Relaxed structures from a DFT study of these cases:
- the etch step (*Ge)2(*GeH)GeH + F2(g) → (*Ge)(*GeH)GeHF + *GeF (F2 breaking the Ge-Ge back bond) on Ge(100)-(2×1), with one H on each dimer atom
- the etch step F2(g) → F (on a further Ge) + F (on the site's own Ge), with none of the surface's bonds parted, though Ge-Ge is stretched to 3.0 Å (the first reaction of F2 near the Ge-Ge back bond of (*Ge)2(*GeH)GeH) on Ge(100)-(2×1), with one H on each dimer atom

They can include metastable forms, forms that only their symmetry keeps from distorting, and reference structures, such as a clean host or a free molecule. Many lattices were held, and may come from another functional. Learned potentials proposed many of the starting structures, and made any amorphous part.

A slab (2 F, 56 Ge and 24 H atoms), relaxed in r2SCAN+rVV10 with the first 32 atoms held:
82
Lattice="11.3135 0 0 0 11.3135 0 0 0 25" pbc="T T F"
H 3.677 0.849 6.007
H 9.331 0.846 6
H 4.808 1.98 6.007
H 10.467 1.982 6
H 0.846 3.674 6
H 6.505 3.677 6.007
H 1.982 4.811 6
H 7.637 4.808 6.007
H 3.674 6.503 6
H 9.334 6.505 6.007
H 4.811 7.639 6
H 10.465 7.637 6.007
H 0.849 9.334 6.007
H 6.503 9.331 6
H 1.98 10.465 6.007
H 7.639 10.467 6
Ge 2.828 0 6.937
Ge 8.485 0 6.937
Ge 0 2.828 6.937
Ge 5.657 2.828 6.937
Ge 2.828 5.657 6.937
Ge 8.485 5.657 6.937
Ge 0 8.485 6.937
Ge 5.657 8.485 6.937
Ge 1.414 1.414 8.352
Ge 7.071 1.414 8.352
Ge 4.243 4.243 8.352
Ge 9.899 4.243 8.352
Ge 1.414 7.071 8.352
Ge 7.071 7.071 8.352
Ge 4.243 9.899 8.352
Ge 9.899 9.899 8.352
Ge 11.289 0.029 9.774
Ge 2.795 2.845 9.776
Ge 8.502 2.814 9.765
Ge 0.019 5.634 9.761
Ge 5.641 5.682 9.771
Ge 2.844 8.467 9.767
Ge 8.457 8.509 9.77
Ge 5.675 11.296 9.755
Ge 4.237 1.384 11.116
Ge 7.079 4.255 11.118
Ge 9.895 7.066 11.099
Ge 1.426 9.903 11.126
Ge 9.897 1.417 11.264
Ge 1.406 4.243 11.273
Ge 4.248 7.082 11.268
Ge 7.069 9.923 11.265
Ge 5.642 2.831 12.456
Ge 8.498 5.67 12.5
Ge 11.262 8.502 12.483
Ge 2.88 11.245 12.522
Ge 8.483 0.004 12.749
Ge 11.302 2.815 12.738
Ge 2.824 5.672 12.73
Ge 5.655 8.518 12.742
Ge 1.507 1.292 14.002
Ge 6.984 1.518 14.019
Ge 4.314 4.172 13.995
Ge 1.329 7.178 14.007
Ge 9.82 4.307 14.064
Ge 7.164 7.015 14.072
Ge 9.888 9.764 14.056
Ge 4.433 9.715 14.598
Ge 3.342 2.318 15.289
Ge 7.924 3.368 15.319
Ge 6.157 5.122 15.316
Ge 10.919 6.09 15.339
Ge 0.466 10.759 15.292
Ge 5.151 0.62 15.383
Ge 2.217 8.997 15.391
Ge 8.913 7.461 15.806
F 5.42 8.75 15.81
H 2.942 2.749 16.719
H 8.31 2.941 16.749
H 5.672 5.459 16.728
H 0.133 5.575 16.697
H 0.123 11.199 16.734
H 5.612 0.444 16.849
H 2.388 8.507 16.848
H 8.895 8.597 16.844
F 8.283 6.133 16.893

A slab (2 F, 56 Ge and 24 H atoms), relaxed in r2SCAN+rVV10 with the first 32 atoms held:
82
Lattice="11.3135 0 0 0 11.3135 0 0 0 25" pbc="T T F"
H 3.677 0.849 6.007
H 9.331 0.846 6
H 4.808 1.98 6.007
H 10.467 1.982 6
H 0.846 3.674 6
H 6.505 3.677 6.007
H 1.982 4.811 6
H 7.637 4.808 6.007
H 3.674 6.503 6
H 9.334 6.505 6.007
H 4.811 7.639 6
H 10.465 7.637 6.007
H 0.849 9.334 6.007
H 6.503 9.331 6
H 1.98 10.465 6.007
H 7.639 10.467 6
Ge 2.828 0 6.937
Ge 8.485 0 6.937
Ge 0 2.828 6.937
Ge 5.657 2.828 6.937
Ge 2.828 5.657 6.937
Ge 8.485 5.657 6.937
Ge 0 8.485 6.937
Ge 5.657 8.485 6.937
Ge 1.414 1.414 8.352
Ge 7.071 1.414 8.352
Ge 4.243 4.243 8.352
Ge 9.899 4.243 8.352
Ge 1.414 7.071 8.352
Ge 7.071 7.071 8.352
Ge 4.243 9.899 8.352
Ge 9.899 9.899 8.352
Ge 11.297 0.033 9.777
Ge 8.511 2.806 9.761
Ge 2.8 2.851 9.776
Ge 0.016 5.638 9.763
Ge 5.634 5.683 9.769
Ge 2.848 8.466 9.754
Ge 8.46 8.503 9.769
Ge 5.675 11.298 9.765
Ge 4.241 1.399 11.129
Ge 7.076 4.245 11.098
Ge 9.885 7.062 11.115
Ge 1.446 9.904 11.116
Ge 9.901 1.422 11.274
Ge 1.413 4.245 11.265
Ge 4.218 7.071 11.261
Ge 7.059 9.893 11.265
Ge 5.64 2.879 12.483
Ge 8.468 5.647 12.498
Ge 11.311 8.496 12.453
Ge 2.892 11.265 12.525
Ge 8.467 0.006 12.728
Ge 0.012 2.843 12.738
Ge 5.623 8.487 12.736
Ge 2.828 5.66 12.752
Ge 1.536 1.327 14.008
Ge 6.967 1.504 14.009
Ge 1.313 7.16 14.021
Ge 9.97 9.831 13.991
Ge 4.384 4.255 14.052
Ge 9.832 4.329 14.063
Ge 7.12 6.981 14.068
Ge 4.421 9.723 14.579
Ge 3.387 2.37 15.291
Ge 8.05 3.23 15.34
Ge 10.772 6.224 15.321
Ge 9.014 7.99 15.316
Ge 0.511 10.8 15.29
Ge 5.145 0.617 15.389
Ge 2.212 8.995 15.382
Ge 6.664 5.228 15.794
F 5.396 8.743 15.792
H 2.946 2.718 16.732
H 8.559 2.708 16.702
H 8.679 8.481 16.732
H 0.076 11.197 16.719
H 5.629 0.427 16.846
H 5.533 5.248 16.83
H 11.199 5.836 16.751
H 2.397 8.538 16.848
F 7.986 5.867 16.878

A slab (2 F, 56 Ge and 24 H atoms), relaxed in r2SCAN+rVV10 with the first 32 atoms held:
82
Lattice="11.3135 0 0 0 11.3135 0 0 0 25" pbc="T T F"
H 3.677 0.849 6.007
H 9.331 0.846 6
H 4.808 1.98 6.007
H 10.467 1.982 6
H 0.846 3.674 6
H 6.505 3.677 6.007
H 1.982 4.811 6
H 7.637 4.808 6.007
H 3.674 6.503 6
H 9.334 6.505 6.007
H 4.811 7.639 6
H 10.465 7.637 6.007
H 0.849 9.334 6.007
H 6.503 9.331 6
H 1.98 10.465 6.007
H 7.639 10.467 6
Ge 2.828 0 6.937
Ge 8.485 0 6.937
Ge 0 2.828 6.937
Ge 5.657 2.828 6.937
Ge 2.828 5.657 6.937
Ge 8.485 5.657 6.937
Ge 0 8.485 6.937
Ge 5.657 8.485 6.937
Ge 1.414 1.414 8.352
Ge 7.071 1.414 8.352
Ge 4.243 4.243 8.352
Ge 9.899 4.243 8.352
Ge 1.414 7.071 8.352
Ge 7.071 7.071 8.352
Ge 4.243 9.899 8.352
Ge 9.899 9.899 8.352
Ge 5.654 0.028 9.738
Ge 8.473 8.492 9.749
Ge 11.29 0.021 9.761
Ge 8.502 2.804 9.769
Ge 2.805 2.859 9.775
Ge 0.035 5.628 9.785
Ge 5.631 5.676 9.764
Ge 2.851 8.447 9.763
Ge 4.239 1.441 11.129
Ge 7.038 4.219 11.104
Ge 9.879 7.043 11.115
Ge 1.405 9.879 11.08
Ge 7.091 9.965 11.15
Ge 9.91 1.424 11.263
Ge 1.457 4.257 11.313
Ge 4.249 7.061 11.276
Ge 2.801 11.308 12.44
Ge 5.669 2.826 12.544
Ge 8.433 5.62 12.489
Ge 0.009 8.449 12.459
Ge 5.647 8.627 12.572
Ge 11.306 2.849 12.737
Ge 8.507 11.271 12.683
Ge 2.905 5.637 12.835
Ge 7.196 7.252 13.836
Ge 1.449 1.294 13.999
Ge 7.013 1.388 14.006
Ge 1.32 7.121 14.047
Ge 9.986 9.784 14.006
Ge 4.134 9.965 13.984
Ge 9.779 4.312 14.057
Ge 4.371 4.09 14.211
F 5.833 6.475 14.708
Ge 5.117 0.461 15.275
Ge 3.301 2.184 15.291
Ge 10.746 6.182 15.317
Ge 8.998 7.968 15.319
Ge 2.294 8.993 15.279
Ge 0.518 10.753 15.275
Ge 8.132 3.067 15.371
Ge 6.067 4.222 16.069
H 8.782 2.449 16.633
H 5.506 0.05 16.714
H 8.55 8.382 16.734
H 2.708 8.643 16.725
H 0.125 11.145 16.719
H 2.916 2.503 16.753
H 11.117 5.806 16.769
F 6.518 5.631 17.024
H 5.455 3.337 17.189
